First-principles data

1. α-lanthanum metaborate: hybrid DFT (HSE06) calculated energy gap 7.4 eV
2. (0001)-oriented Nb3In2C2 surface (No. 164): the study of adsorption in HSE06+D4 (starting from r2SCAN's structures) energy of adsorption of CO from the D4-corrected HSE06 hybrid functional -0.27 eV